Simulation summary

| crystal | space group | theory | remark | enthalpy of mixing ΔH_mix from the Pm-3m end members RhIn and RhMg [meV atom⁻¹] |
|---|---|---|---|---|
| trigonal Rh3MgIn2 | P-3m1, no. 164 | WC | doubtful: it includes the strain energy of another functional's geometry | -103.5 |